Computed values

Crystal, System, Method, Remark, Result
an In dangling bond (backed by two P and one O) with added F near the interface of HfO2 on In-terminated InP(001), "1.0 Å into the InP from interface 2, the lower cation-terminated (001) face of InP against HfO2", HISS, "one site in one model; the carrier is trapped on other atoms nearby; the site was built around H, so may be tight; a lower structure may be missing; not checked against measurements", "dissociation energy for release of a free F atom, defect charge q = 0 in both initial and final states 5.12 eV"
an O vacancy with added F near the interface of amorphous SiO2 on β-Ga2O3(-201), 1.0 Å into the β-Ga2O3 from interface 1, HSE, one site in one model; not checked against measurements, "dissociation energy for release of a free F atom, defect charge q = +1 in both initial and final states 6.70 eV; binding energy (positive if bound) relative to a free F atom (Fermi level at the VBM of β-Ga2O3) 2.77 eV; binding energy (positive if bound) relative to a free F atom (Fermi level at mid-gap of β-Ga2O3) 4.87 eV; binding energy (positive if bound) relative to a free F atom (Fermi level at the CBM of β-Ga2O3) 5.92 eV"
"interfacial N dangling bond backed by three Al, with F added, in Al₂O₃/Al₀.₂₅Ga₀.₇₅N(0001)", "at a depth of 1.3 Å in Al₀.₂₅Ga₀.₇₅N, measured from interface 2 between its N face (0001̄) and Al₂O₃", HISS, "one site in one model; the site was built around H, so may be tight; a lower structure may be missing; not checked against measurements", "dissociation energy for release of a free F atom, defect charge q = 0 in both initial and final states 2.24 eV; binding energy relative to an isolated F atom (positive if bound) with the Fermi level at the valence band maximum of Al₀.₂₅Ga₀.₇₅N 1.05 eV"
Si₂N₂O on Si(001), "Si dangling bond (backed by three Si, a centre of the Pb family) with added F near the interface, z = 0.9 Å into Si, with z = 0 at interface 1", HISS, "one site in one model; the site was built around H, so may be tight; a lower structure may be missing; not checked against measurements", "dissociation energy for release of a free F atom, defect charge q = 0 in both initial and final states 5.48 eV; binding energy referenced to a single F atom in vacuum (p-type limit with EF at the Si VBM, positive for exothermic binding) 5.29 eV; E_bind (isolated F atom reference, EF = EV + Eg/2 of Si, > 0 if bound) 5.48 eV; binding energy relative to an isolated F atom with the Fermi level at the Si conduction band minimum (positive = bound) 5.47 eV"
nitrogen vacancy with an added fluorine atom near the interface of SiO₂ deposited on the polar faces of GaN, "at a depth of 5.9 Å in GaN, measured from interface 2 between its N face (0001̄) and SiO₂", HISS, one site in one model; an unsure charge correction; not checked against measurements, binding energy relative to an isolated F atom (positive if bound) with the Fermi level at the valence band maximum of GaN 5.29 eV
an N vacancy with added F near the interface of h-BN on monolayer MoS2, 1.8 Å into the h-BN from interface 1, HISS, one site in one model; includes a wider rearrangement of the stack; its depth differs with its charge; not checked against measurements, "Eb (>0 bound, free F atom reference) with EF at the CBM of ML MoS₂ 5.18 eV"